Calculated properties

When [Zr(HPO4)(OH)3(H2O)2]⁻ in aqueous solution (distorted octahedral, singlet, ligand bound by 1 phosphoryl O, protonated at phosphoryl O; ligand, in any protonation state: phosphate) is calculated with ωB97M-V/SMD//B3LYP-D4 with no outer waters, the highest occupied orbital eigenvalue εH is -9.923 eV, the orbital energy of the possibly diffuse LUMO is 0.679 eV, the Gibbs energy of solvation in a continuum solvent is -332.2 kJ/mol and the μ (center-of-mass origin) is 6.00 D.
When [WO2(C6H4NO2)(OH)(H2O)] dissolved in water (distorted octahedral, singlet, ligand bound by 1 carboxyl O and 1 ring N; ligand, in any protonation state: picolinate) is calculated with ωB97M-V/SMD//B3LYP-D4 with no outer waters, the highest occupied orbital eigenvalue εH is -10.252 eV, the orbital energy of the possibly diffuse LUMO is -0.295 eV, the Gibbs energy of solvation in a continuum solvent is -159.7 kJ/mol and the electric dipole moment is 17.50 D.
When the aqueous [Ni(NH3)5(H2O)]²⁺ ion (geometry: octahedral, multiplicity: 3) is calculated with ωB97M-V/SMD//B3LYP-D4 with no outer waters, the highest occupied orbital eigenvalue εH is -9.189 eV, the orbital energy of the possibly diffuse LUMO is 0.681 eV, the Gibbs energy of solvation in a continuum solvent is -805.6 kJ/mol and the μ (center-of-mass origin) is 2.11 D.
When [Ta(O2)2(OH)(H2O)3] dissolved in water (distorted dodecahedral, singlet, ligand bound by 4 O; ligand, in any protonation state: peroxide) is calculated with ωB97M-V/SMD//B3LYP-D4 with no outer waters, the highest occupied orbital eigenvalue εH is -8.988 eV, the orbital energy of the possibly diffuse LUMO is 0.676 eV, the Gibbs energy of solvation in a continuum solvent is -256.4 kJ/mol and the electric dipole moment is 17.34 D.
When C9H7NO (solvent: water) (singlet, protonated at phenolic O; ligand, in any protonation state: 8-hydroxyquinolinate) is calculated with ωB97M-V/SMD//B3LYP-D4 with no outer waters, the highest occupied orbital eigenvalue εH is -8.234 eV, the orbital energy of the possibly diffuse LUMO is 0.318 eV, the Gibbs energy of solvation in a continuum solvent is -22.0 kJ/mol and the electric dipole moment is 4.21 D.
We ran ωB97M-V/SMD//B3LYP-D4 with no outer waters on [Sn(SO4)(H2O)3] dissolved in water (distorted seesaw, singlet, ligand bound by 1 sulfuryl O; ligand, in any protonation state: sulfate) and found that its highest occupied orbital eigenvalue εH is -10.157 eV, its orbital energy of the possibly diffuse LUMO is 0.493 eV, its Gibbs energy of solvation in a continuum solvent is -224.9 kJ/mol and its electric dipole moment is 19.37 D.
When aqueous [Bi(H3SiO4)(H2O)7]²⁺ (dodecahedral, singlet, ligand bound by 1 O, protonated at O ×3; ligand, in any protonation state: silicate) is calculated with ωB97M-V/SMD//B3LYP-D4 with no outer waters, the highest occupied orbital eigenvalue εH is -10.618 eV, the orbital energy of the possibly diffuse LUMO is 0.426 eV, the Gibbs energy of solvation in a continuum solvent is -888.0 kJ/mol and the μ (center-of-mass origin) is 13.67 D.
We ran ωB97M-V/SMD//B3LYP-D4 with no outer waters on [Ni(C2O4)(H2O)4] dissolved in water (octahedral, triplet, ligand bound by 2 carboxyl O; ligand, in any protonation state: oxalate) and found that its highest occupied orbital eigenvalue εH is -9.578 eV, its orbital energy of the possibly diffuse LUMO is 0.570 eV, its Gibbs energy of solvation in a continuum solvent is -300.3 kJ/mol and its electric dipole moment is 22.74 D.